formula  symmetry  case  method  remark  result
one adsorbed molybdenum atom at a step with a triangular microfacet (B type) on the (111) surface of palladium  -  -  transition-state theory on r²SCAN+rVV10 with PBEsol's prefactor  this method missed its lab check on barriers; the adatom is metastable, as it's lower once it enters or rearranges the surface; functionals disagree on its spin; the slab's magnetism may be an artefact; the prefactor is assumed, and may be tenfold off; only a scale, as the barrier is under 3 kT  single-path rate of adatom descent at the step via atomic exchange at 25 °C 4.2e+12 s⁻¹; single-path rate of adatom descent at the step via atomic exchange at 100 °C 4.3e+12 s⁻¹; single-path rate of adatom descent at the step via atomic exchange at 250 °C 4.3e+12 s⁻¹; single-path rate of adatom descent at the step via atomic exchange at 400 °C 4.4e+12 s⁻¹
SiH2I2 adsorbed on hydroxylated β-Ga2O3(010), with 5.8 terminal OH and 5.8 bridging OH per nm²  -  coverage 0.73 per nm², reacted: split into SiH2I (on O) and I (on Ga), 1 I-Si bond opened  ωB97M-V//r²SCAN+rVV10  not checked against measurements; other products may be lower  reactive chemisorption energy, gas-phase reference (negative = exothermic) -2.09 eV
nickel monosilicide  No. 62  vacancy-assisted Be migration, Si-substitutional, in a pair with V_Si, axes chosen so that c > a > b, rich limits at Δμ_i = 0 or zero vacancy formation energy, whichever is reached first, without other compounds  optB86b-vdW on r²SCAN geometries  the same calculation in r2SCAN missed its lab check; diffusion in real samples may be far faster  Q with thermal equilibrium vacancies (Ni-rich limit) 1.82 eV; Q with thermal equilibrium vacancies (Si-rich limit) 2.81 eV
Re  P63/mmc  free-standing 0.97 nm diameter [2-1-10] nanowire, 14 atoms per repeat  r2SCAN  -  fraction of bulk bonds broken in the ideal cut (bond cutoff 3.29 Å) 25 %; proportion of under-coordinated atoms in the unrelaxed, as-cut geometry 71 %
1T-PtSe2-monolayer-supported Bi4 cluster  -  most stable configuration found, no reaction with the surface  r²SCAN+rVV10  this method missed its lab check  energy gain per atom on clustering of isolated adatoms (positive if clustering is favourable) 1.53 eV; single-atom removal energy, referenced to an isolated adatom on the surface 2.58 eV; binding energy per atom relative to free atoms (positive = bound) 2.15 eV; ΔE of fission into supported clusters of size 2 and 2 2.83 eV
substrate-free (100) slab of 6 cation planes cut from body-centered tetragonal ZnO (space group P42/mnm)  -  indexed using lattice parameters 5.5, 5.5 and 3.3 Å, 2×1 simulation cell, 4 H2O per 36 Å² added to each of the two surfaces  r²SCAN on r²SCAN+rVV10 geometries  not checked against measurements; some molecules are loosely bound and turn easily; sensitive to the arrangement of H  vacuum-level difference ΔE_vac between the two sides (absolute value) 0.00 eV
cubic diamond (carbon)  -  Al on a lattice site complexed with Be on a lattice site, charge 0, spin 1/2, about Cs symmetry, nucleus: C with 3 C at 1.50 to 1.51 Å and 1 Al at 1.97 Å, with the most spin  DD-PBE0 on HSE06 geometries  -  A_iso(¹³C) 72.4 MHz; ¹³C anisotropic hyperfine parameter b (A∥ = a + 2b) 40.4 MHz; integrated spin magnetization in the atom's Voronoi volume 0.342 electrons
amorphous ternary oxide containing indium and zinc in a mole ratio of 5 to 1  -  In atom (bonded to 6 O; 3.08 Å from the defect) at interstitial H (charge +1; as a hydroxyl; nearest metals Zn at 2.4 Å, In at 2.6 Å, In at 2.7 Å, In at 3.0 Å and In at 3.1 Å)  LAK on r²SCAN geometries  such values missed their lab check, which had only other elements; a learned potential made the glass  quadrupole coupling constant C_Q of ¹¹⁵In -299 MHz
single P adatom on the Nb(110) surface  -  -  transition-state theory on r²SCAN+rVV10  this method missed its lab check on barriers  hop frequency per pathway in the easiest direction at 25 °C 280 s⁻¹; hop frequency per pathway in the easiest direction at 100 °C 31000 s⁻¹; hop frequency per pathway in the easiest direction at 250 °C 6.6e+06 s⁻¹; hop frequency per pathway in the easiest direction at 400 °C 1.3e+08 s⁻¹
aqueous [Mg(C2H5O7P2)(H2O)4]⁻  -  octahedral, singlet, ligand bound by 2 phosphoryl O, protonated at alcohol O and phosphoryl O; ligand, in any protonation state: 1-hydroxyethane-1,1-diphosphonate  B3LYP-D4/C-PCM with no outer waters  -  shortest interatomic distance from Mg to the ligand's phosphoryl O 2.028 angstrom; longest ligand Mg–O(phosphoryl) bond distance 2.068 angstrom; length of the shortest Mg–OH₂ bond 2.105 angstrom; max. magnesium–water bond length r(Mg–O_w) 2.125 angstrom
molybdenum  No. 229  Si-H pair (Si on Mo's site and interstitial H), supercell size: 108 sites  r2SCAN  -  distance between the silicon and hydrogen atoms in the most energetically favorable arrangement found 2.89 angstrom
reaction of the OH⁻ anion with Zr(OH)3–OZr(OH)3 (model compound for ZrO2) that cleaves the Zr–O linkage in water  -  1 M etchant, no further explicit water, hydrolysis  PBE0-D3(BJ)/SMD//B3LYP-D4  this method missed its lab check; includes the metal's uptake of water; the metal may hold too few waters; with so few waters the separated reactants lie too high, so the etchant seems too reactive; forms with a further bridge, which can be much lower, were left out  G(reactant complex) − G(separated reactants) at 25 °C -85.7 kJ mol⁻¹; Gibbs free energy of activation for Zr–O bond cleavage at 25 °C relative to the separated reactants -13.1 kJ mol⁻¹; Gibbs free energy change from the separated reactants to the product complex at 25 °C -17.6 kJ mol⁻¹
glassy As2Se3  -  one triplet O2 molecule, at one supercell's bottleneck, with a closest O–Se contact of 2.81 Å and its centre 1.79 Å from the nearest atom of the empty host  rev-vdW-DF2 on r²SCAN+rVV10 geometries  not checked against measurements; a learned potential made the glass; the search can miss sites where the gas takes an electron or reacts; a lower path may be missing; the top is approximate, as no saddle converged  permeation activation energy E_P (maximum along the most favorable pathway through the glass, measured from the free gas) 0.50 eV; percolation barrier for diffusion through the glass, measured from the deepest site 0.67 eV
Ag2Ca  No. 74  J ⟂ [100] within the (001) surface plane, single crystal, Fuchs-Sondheimer-type diffuse surfaces with p = 0  r²SCAN + a Boltzmann size-effect model  not checked against measurements; its bulk resistivity comes from a calculation that missed its lab check  295 K resistivity of a 5 nm-thick film 24.0 μΩ cm; 295 K resistivity of a 10 nm-thick film 17.7 μΩ cm; 295 K resistivity of a 20 nm-thick film 14.0 μΩ cm
sapphire (aluminium oxide)  -  Hf substituting for Al complexed with La substituting for Al, charge +2, spin 1/2, about C1 symmetry, nucleus: O with 4 Al at 1.85 to 1.97 Å, 2.58 Å from the atom with the most spin  PBEsol on HSE06 geometries  -  isotropic ¹⁷O hyperfine constant A_iso -2.27 MHz; anisotropic ¹⁷O hyperfine coupling constant b (A∥ = a + 2b) -6.60 MHz; ¹⁷O quadrupolar coupling constant C_Q 1.86 MHz; integrated spin magnetization in the atom's Voronoi volume 0.039 electrons
Ho-doped monoclinic HfO2 (P21/c) with Ho on 12.5% of cation sites and charge-compensating vacancies on 3.12% of O sites  -  fully relaxed, single Hf28Ho4O62 SQS  HSE06  not checked against measurements; 4f levels left out  theoretical bandgap energy (counting any defect levels) 5.31 eV